Computed values

## reconstructed clean β-Si3N4(0001), one impact of a neutral 75 eV Ar atom, impinging along the normal, 0.1 Å from the highest Si atom, its line 0.10 Å from an Si 0.6 Å down from the top and 1.66 Å from an N at the top, 0 K slab, depth counted downward from the host's highest atom, negative above it
r²SCAN molecular dynamics results
remark: one trajectory, not a mean
substrate kinetic energy Ek at 254.3 fs: 8.16 eV